Calculated properties

A surface Hf atom (bonded to 6 O, and to N of the adsorbate; 3.2 Å below the adsorbate-free surface's top heavy atom) beside intact adsorbed NH3 on a-HfO$_2$ (6.7 OH/nm²) (coverage 0.84 per nm²) was studied in HSE06 ΔSCF on r2SCAN+rVV10 geometries (remark: its lab check passed, but had no case like this; one small patch, and a learned potential made the glass; less sure for a transition metal in a compound), where its XPS chemical shift of Hf 4f7/2 from the substrate component equals 0.25 eV.